Computed values

crystal, space group, functional, shifted branch-point energy relative to the valence band maximum [eV]
Tl5Cd8Te5F11, P-4m2, derived from HSE06 and from an estimate of the branch point (r2SCAN+rVV10), 0.73
CaCdAsF, P4/nmm, derived from HSE06 and from an estimate of the branch point (r2SCAN+rVV10), -0.15
In3ClF2, P4/nmm, derived from HSE06 and from an estimate of the branch point (r2SCAN+rVV10), -0.3
Tl7CaCd12Te8F17, Imm2, derived from HSE06 and from an estimate of the branch point (r2SCAN+rVV10), 0.24